[DFT-PBEsol] tetragonal MgHg₂Zn₂Se₅ in I4̄m2 (remark: without LO-TO splitting): highest Γ-point phonon frequency = 309 cm^-1
[PET-OMAD-S+D3(BJ) (machine-learned potential)] monoclinic In₄GaAs₃Sb₂ in Cm (remark: without LO-TO splitting): highest Γ-point phonon frequency = 247 cm^-1
[DFT (r2SCAN)] rhombohedral BaRhZn₂ in R3m (remark: without LO-TO splitting): highest Γ-point phonon frequency = 216 cm^-1
[PET-OMAD-S (machine-learned potential)] monoclinic Cd₃HgSeTe₃ in Cm (remark: without LO-TO splitting): highest Γ-point phonon frequency = 178 cm^-1
[DFT-PBEsol] InAlTe2 in R3m (remark: without LO-TO splitting): highest Γ-point phonon frequency = 279 cm^-1
[DFT-PBEsol] cubic MgRuIrGe in F4̄3m (remark: without LO-TO splitting): highest Γ-point phonon frequency = 352 cm^-1
[DFT-PBEsol] orthorhombic HfZr₂Rh₂NiAl₃ in Amm2 (remark: without LO-TO splitting): highest Γ-point phonon frequency = 318 cm^-1
[DFT-PBEsol] Zr2AuAg in P4/mmm (remark: without LO-TO splitting): highest Γ-point phonon frequency = 170 cm^-1
[PET-OMAD-S+D3(BJ) (machine-learned potential)] LaHCl2 in R3m (remark: without LO-TO splitting): highest Γ-point phonon frequency = 1234 cm^-1
[PET-MAD-S 1.6+D3(BJ) (machine-learned potential)] monoclinic Hf₂Sn₃S₉Se in Cm (remark: without LO-TO splitting): highest Γ-point phonon frequency = 343 cm^-1
[PET-OMat-S (machine-learned potential)] Fe5NiAl6 in Cmmm (remark: without LO-TO splitting): highest Γ-point phonon frequency = 379 cm^-1
[MACE-MPA-0 (machine-learned potential)] cubic HfRuCoAl in F4̄3m (remark: without LO-TO splitting): highest Γ-point phonon frequency = 293 cm^-1
[DFT-PBEsol] monoclinic Sc₆BiSe₃ in P2₁/m (remark: without LO-TO splitting): highest Γ-point phonon frequency = 299 cm^-1
[PET-OMat-S (machine-learned potential)] trigonal WTiSiC₃ in P3m1 (remark: without LO-TO splitting): highest Γ-point phonon frequency = 758 cm^-1
[DFT-PBEsol] monoclinic Pb₄SSeTe₂ in C2/m (remark: without LO-TO splitting): highest Γ-point phonon frequency = 165 cm^-1
[DFT-PBEsol] InAl2AsSb2 in Imm2 (remark: without LO-TO splitting): highest Γ-point phonon frequency = 344 cm^-1
[DFT-PBEsol] VGa3 in I4/mmm (remark: without LO-TO splitting): highest Γ-point phonon frequency = 260 cm^-1
[DFT-PBEsol] tetragonal BaNi₂SnSb in P4/nmm (remark: without LO-TO splitting): highest Γ-point phonon frequency = 189 cm^-1
[DFT-PBEsol] rhombohedral zinc cyanamide (ZnCN₂) in R3̄m (remark: without LO-TO splitting): highest Γ-point phonon frequency = 2073 cm^-1
[SevenNet-0 (machine-learned potential)] tetragonal Sc₃Ru₂Ni in P4/mmm (remark: without LO-TO splitting): highest Γ-point phonon frequency = 247 cm^-1
[DFT-PBEsol] tetragonal Mg₂Zr₂Ti in I4/mmm (remark: without LO-TO splitting): highest Γ-point phonon frequency = 256 cm^-1
[SevenNet-0 (machine-learned potential)] Ni4Cu3Al in I4/mmm (remark: without LO-TO splitting): highest Γ-point phonon frequency = 318 cm^-1
[DFT-PBEsol] orthorhombic Ru₂AgCu₃ in Amm2 (remark: without LO-TO splitting): highest Γ-point phonon frequency = 238 cm^-1
[PET-OMAD-S+D3(BJ) (machine-learned potential)] monoclinic CsLiPbSe₂ in C2/m (remark: without LO-TO splitting): highest Γ-point phonon frequency = 365 cm^-1